First-principles data

At the PET-OMat-S (machine-learned potential) level, Ti3Zn2Al [P4/mmm] shows a bulk modulus of 104 GPa.

At the r2SCAN meta-GGA level, Y₄AsBiSb₂ [Cmmm, No. 65] (under biaxial strain of -3.6% in the (001) plane) shows a lowest optical phonon at the zone centre (negative if imaginary) of 66.58 cm⁻¹.

At the r2SCAN meta-GGA level, Sc₂RuIn [P4/mmm, No. 123] (under 4.5 GPa pressure) shows a change in volume of -4.068 %.

At the r2SCAN meta-GGA level, LiHg₂BSe₄ [I4̄, No. 82] (under biaxial strain of +3% in the (001) plane) shows a strain normal to the (001) plane of -3.795 %.

According to PET-OMat-S (machine-learned potential), Mn2FeIn [F-43m] (on the lattice of Mn2FeAl) has a lowest optical phonon at the zone centre (negative if imaginary) of 241.5 cm⁻¹.

At the optB88-vdW level, Ir2RhCu [P4mm] shows a calculated band gap of 0.00 eV.

At the HISS level, BaSr₃AsBiO [I4mm, No. 107] shows an elastic constant C33 of 61.79 GPa, an elastic constant C44 of 25.95 GPa, a highest zone-centre vibration of the computed cell of 304.1 cm⁻¹, an energy of mixing from Sr4AsBiO and Ba4AsBiO in the I4mm structure of -11.97 meV/atom, a Poisson's ratio (Hill average) of 0.218 and a longitudinal speed of sound in a polycrystal of 3.853 km/s.

At the PET-OMAD-S (machine-learned potential) level, SiGe₈C [R3m, No. 160] shows a formation energy of 0.26 eV per atom.

According to r2SCAN meta-GGA, CaTiSnO5 [C2/c] has an electron effective mass of 0.56 electron masses.

At the r2SCAN meta-GGA level, CsAuClF₂ [C2/m, No. 12] shows a mean distance from Cs to its 9 nearest neighbours of 3.308 Å.

At the WC level, MoAl₇ [P2/m, No. 10] shows a density of states within about 0.2 eV of the Fermi level of 0.508 states/eV per atom.

According to optPBE-vdW, Ti₂Al [P6̄2m, No. 189] has a formation energy of -0.25 eV per atom.

According to GGA-PBEsol, SrZn₂P₄ [I4/mmm, No. 139] (remark: without LO-TO splitting) has a highest zone-center phonon of 404 cm⁻¹.

According to PBEsol+SOC, Sr₂MnO₂Cl₂ [I4/mmm, No. 139] (uniaxial [001] strain of -1.6%) has a density of states within about 0.2 eV of the Fermi level of 0.302 states/eV per atom, a largest spin moment on one atom of 4.080 μB and a largest orbital moment on one atom, in size of 0.008 μB.

According to r2SCAN meta-GGA, Zn₂Ge [Fm3̄m, No. 225] (remark: without LO-TO splitting) has a highest zone-center phonon of 163 cm⁻¹.

According to WC, SnGe₂O₆ [P3̄1m, No. 162] has a volume of 10.3 Å³ per atom.

According to r2SCAN meta-GGA, Sc2S3 [C2/c] has a volume of 21.3 Å³ per atom.

According to HSE06+D3, LuScS₂Cl₂ [Pmm2, No. 25] has a volume of 25.1 Å³ per atom.

At the GW (G0W0 from PBEsol) level, InGaBP₃ [P3m1, No. 156] (uniaxial [0001] strain of -2%) shows a calculated band gap of 0.65 eV.

At the GGA-PBEsol level, BaCuZn₂Ga [Imm2, No. 44] (remark: without LO-TO splitting) shows a highest zone-center phonon of 200 cm⁻¹.

According to DFT-LDA, HfNb2Ni6Ga3 [Immm] has a density of states within about 0.4 eV of the Fermi level of 0.668 states/eV per atom.

At the TM level, Ga₂Al₄N₃As₃ [Cm, No. 8] (uniaxial [100] strain of +1.6%) shows a density of states within about 0.4 eV of the Fermi level of 0.077 states/eV per atom.

At the r2SCAN meta-GGA level, In5GaTe4 [C2/m] shows a formation energy of -0.31 eV per atom.

At the GGA-PBEsol level, RhCu₂Al₂ [Cm, No. 8] shows a longitudinal speed of sound in a polycrystal of 5.739 km/s, a transverse speed of sound in a polycrystal of 2.854 km/s and an elastic Debye temperature of 406.5 K.

According to DFT-LDA, TiWZn₄ [F4̄3m, No. 216] has a calculated band gap of 0.00 eV.

At the BLYP level, YCuTeS [Cm, No. 8] shows a formation energy of -1.18 eV per atom.

According to PET-OMAD-S (machine-learned potential), K₃NaC₄N₄ [Fmm2, No. 42] has a bulk modulus of 19 GPa.

At the r2SCAN meta-GGA level, Cd2Zn2STe3 [Pmm2] shows a density of 5.475 g/cm³, a mean distance to the nearest neighbour of 2.608 Å, a lattice constant a of 4.329 Å, a lattice constant b of 4.376 Å, a lattice constant c of 12.34 Å and a mean distance from the Zn site to its 4 nearest neighbours of 2.595 Å.

According to OFR2, Ti₃MoAl₂C₂ [P3m1, No. 156] has a volume of 13.5 Å³ per atom.

At the BEEF-vdW level, SiGe [Iba2, No. 45] shows a density of states within about 0.4 eV of the Fermi level of 0.169 states/eV per atom and a highest zone-centre vibration of the computed cell of 403.4 cm⁻¹.

According to MACE-MPA-0 (machine-learned potential), VAu₅ [P4/mmm, No. 123] (remark: not the ground state) has a volume of 17.3 Å³ per atom.

At the r2SCAN meta-GGA level, TiIr₂In [I4/mmm, No. 139] shows a density of 14.48 g/cm³, a mean distance to the nearest neighbour of 2.753 Å, a lattice constant a of 4.194 Å, a lattice constant c of 7.133 Å and a mean distance from the Ti site to its 12 nearest neighbours of 2.824 Å.